Computed values

Experimentally, Sb (amorphous) has a band gap of 0.1 eV. With PW91+SOC, we obtain for rhombohedral Sb in R-3m a computed VBM–CBM gap of 0.00 eV.